formula, space group, functional, birefringence, refractive index
ordered MoSe1.5S0.5, "P-6m2, #187", "r²SCAN, of the electrons alone, at long wavelengths", 1.665, 3.310
KYS2, "R-3m, #166", "r²SCAN, of the electrons alone, at long wavelengths", 0.243, 2.111